Within DFT (r2SCAN), Ca<sub>2</sub>ScIn<sub>9</sub> intermetallic in I4/mmm is found to have a formation enthalpy of -0.4 eV atom⁻¹.
Within DFT (r2SCAN), Rh<sub>3</sub>Cu<sub>7</sub> intermetallic in Cm is found to have a calculated E<sub>gap</sub> of 0.0 eV.
Within evGW@r2SCAN, OsCl4 in Cmmm (+2% biaxial strain in the (001) plane, other dimensions held) is found to have a calculated E<sub>gap</sub> of 3.1 eV.
AgCoCu<sub>2</sub>Al<sub>6</sub> intermetallic in P3m1 was studied in PET-OMat-S (machine-learned potential), where its G<sub>Hill</sub> equals 58.07 GPa, its polycrystalline Young's modulus (Hill) equals 147.3 GPa, its single-crystal elastic constant C11 equals 181.9 GPa, its single-crystal elastic constant C12 equals 78.45 GPa, its single-crystal elastic constant C13 equals 53.81 GPa and its single-crystal elastic constant C33 equals 219.4 GPa.
Within HLE17, SrSnS<sub>3</sub> (strontium tin sulfide) in Cmcm is found to have a harmonic average of the effective mass of holes over crystal directions of 0.683 m_e.
Within LAK, H<sub>4</sub>SnNCl<sub>3</sub> in R3 is found to have a m<sub>e</sub>* of 0.83 m_e.
Within HSE06+BSE, bismuth oxide (Bi<sub>2</sub>O<sub>3</sub>) in R3m is found to have a binding energy E<sub>bind</sub> of the lowest momentum-direct exciton of 0.440 eV, an E<sub>opt</sub> (first bright exciton) of 3.302 eV and a n<sub>BSE</sub>(589 nm) of 2.614. Measurements on Bi2O3 (cubic) find a refractive index of 2.42 (at 589 nm).
Hf<sub>2</sub>GaC (hafnium gallium carbide) in R3m (6 GPa) was studied in DFT (PBEsol), where its calculated E<sub>gap</sub> equals 0.0 eV.
Within hybrid DFT (HSE06), TiNb<sub>4</sub> intermetallic in C2/m is found to have an atomic volume of 18 Å3/atom.
C<sub>6</sub>H<sub>6</sub>INO in P2<sub>1</sub> (1 GPa) was studied in r2SCAN+rVV10+SOC (remark: doubtful), where its m<sub>e</sub>* equals 3.89 m_e.
Within DFT (PBEsol), Cd<sub>2</sub>Sn<sub>3</sub>O<sub>8</sub> (cadmium tin oxide) in C2/m is found to have a formation enthalpy of -1.5 eV atom⁻¹.
Zn6SSe2Te3 in Pm was studied in Stillinger-Weber (force field), where its atomic volume equals 25 Å3/atom.
Within hybrid DFT (HSE06), Sr<sub>4</sub>Cd<sub>5</sub>La intermetallic in P4/mmm is found to have an atomic volume of 33 Å3/atom.
Within PBEsol+DMFT, HfNbCSn in P-3m1 is found to have a largest lasting magnetic moment of any d shell in the paramagnetic regime of 0.000 μB, a maximum instantaneous local moment of a d shell of 1.699 μB and a mass enhancement m*/m of 1.042.
Within DFT (r2SCAN), AlMo<sub>5</sub> intermetallic in Cmmm (biaxially strained by +1.5% in the (010) plane, cell otherwise fixed) (remark: doubtful) is found to have a strain-induced change in total energy of 10.93 meV atom⁻¹.
MgInF<sub>5</sub> (magnesium indium fluoride) in Immm was studied in hybrid DFT (HSE06), where its atomic volume equals 14 Å3/atom.
BiTeSe<sub>3</sub> in P2<sub>1</sub>/m (0.5 GPa) was studied in hybrid DFT (HSE06), where its average DOS within approximately ±0.2 eV of the Fermi level equals 0.252 states/eV per atom.
Within N12, SrRu<sub>2</sub>O<sub>6</sub> (strontium ruthenium oxide) in P-31m ((11-20)-plane biaxial strain: -0.75%) is found to have an atomic volume of 13 Å3/atom.
Within DFT (r2SCAN), La4AsTe3 in Cmmm is found to have an atomic volume of 33 Å3/atom.
Within DFT (PBEsol), SnGeO4 in Cmmm (+1.2% biaxial strain in the (100) plane) is found to have a m<sub>e</sub>* of 0.17 m_e.
Within r2SCAN+rVV10, Ni<sub>2</sub>PbGa<sub>2</sub> intermetallic in P6<sub>3</sub>/mmc is found to have a formation enthalpy of -0.1 eV atom⁻¹.
Pb2AlNbO6 in Fm-3m (-1.2% uniaxial strain along [110]) was studied in SevenNet-0+D3(BJ) (machine-learned potential), where its strain-induced change in total energy equals 1.207 meV atom⁻¹ and its applied uniaxial stress (σ > 0 for tension) equals -2.633 GPa.
Within hybrid DFT (HSE06), Zr<sub>3</sub>Pb<sub>3</sub>C<sub>4</sub>Ge<sub>2</sub> in Pmm2 is found to have an average DOS within approximately ±0.4 eV of the Fermi level of 0.308 states/eV per atom.
Bi3SbSeTe5 in Pm (+0.5% biaxial strain in the (001) plane) was studied in HSE06+D3, where its atomic volume equals 33 Å3/atom.
Within DFT (PBEsol), MnCo intermetallic in Pm-3m is found to have a formation enthalpy of 0.0 eV atom⁻¹.
Within DFT (r2SCAN), indium disilicate (In<sub>2</sub>Si<sub>2</sub>O<sub>7</sub>) in P2<sub>1</sub>/c is found to have an average distance from the In site to its 6 nearest neighbors of 2.182 Å.
Within BLYP, Sc<sub>4</sub>AgNi<sub>2</sub>Cd intermetallic in R-3m (remark: doubtful: it includes the strain energy of another functional's geometry) is found to have a formation enthalpy of -0.3 eV atom⁻¹.
Mg6SSeTe4 in P3m1 (under +1.12% shear between [0001] and [11-20]) was studied in DFT (r2SCAN), where its harmonic average of the effective mass of holes over crystal directions equals 0.611 m_e, its strain-induced change in total energy equals 0.148 meV atom⁻¹ and its shear component of the stress tensor equals 0.141 GPa.
AgCu intermetallic in P4/mmm was studied in EAM (force field), where its G<sub>Hill</sub> equals 33.56 GPa, its polycrystalline Young's modulus (Hill) equals 91.90 GPa, its single-crystal elastic constant C11 equals 175.2 GPa, its single-crystal elastic constant C12 equals 76.07 GPa, its single-crystal elastic constant C13 equals 107.8 GPa and its single-crystal elastic constant C33 equals 124.5 GPa.
scandium arsenate (ScAsO<sub>4</sub>) in P2<sub>1</sub>/c was studied in DFT (r2SCAN), where its transverse elastic wave velocity in the polycrystal equals 4.974 km/s and its θ<sub>D</sub> from elastic constants equals 753.2 K.
Within TASK, Ga<sub>3</sub>Se<sub>2</sub>S in P3m1 (biaxially strained by +1.5% in the (0001) plane, cell otherwise fixed) is found to have a harmonic average of the effective mass of holes over crystal directions of 0.606 m_e.
double perovskite La<sub>2</sub>ZnPtO<sub>6</sub> was studied in DFT (r2SCAN), where its harmonic average of the effective mass of holes over crystal directions equals 1.876 m_e.